compound; symmetry; system; functional; remark; theoretical band gap (at 0% tensile strain) [eV]; theoretical band gap (at 1% tensile strain) [eV]; theoretical band gap (at 2.5% tensile strain) [eV]; theoretical band gap (at 5% tensile strain) [eV]; theoretical band gap (at 7.5% tensile strain) [eV]; theoretical band gap (at 10% tensile strain) [eV]
Si; Fd-3m; in tension along [111], other stresses relaxed; DFT (r2SCAN); on a k-mesh that may miss the band edges; 0.80; 0.76; 0.70; 0.56; 0.42; 0.32